rev-vdW-DF2 gives Hf2Cd (I4/mmm, no. 139) a volume of 21.8 A^3/atom.